DFT results

* an O vacancy with added N near the interface of amorphous HfO2 on amorphous SiO2, 2.7 Å into the amorphous HfO2 from interface 1: TASK (remark: one site in one model; the glass itself may hold the carrier; the passivant doesn't stay bonded at the defect; the defect moves or rebonds away from this site; includes a wider rearrangement of the stack; the same calculation in HSE06 missed its lab check) transition level above valence band of amorphous HfO2 (+5/+4) 0.46 eV
* O interstitial near the amorphous HfO₂/amorphous Al₂O₃ interface, 1.9 Å into the amorphous Al2O3 from interface 1, bonded to 1 Al + 2 Hf at charge +2, bonded to 2 Al + 1 Hf at charge -2: DFT-HSE06 (remark: one site in one model; the glass itself may hold the carrier; the defect moves or rebonds away from this site; not converged with the cell's size; its depth differs with its charge; this method missed its lab check) transition level above valence band of amorphous HfO2 (+2/0) 0.75 eV, transition level below conduction band of amorphous HfO2 (+2/0) 4.80 eV, transition level above valence band of amorphous Al2O3 (+2/0) 0.83 eV, transition level below conduction band of amorphous Al2O3 (+2/0) 4.60 eV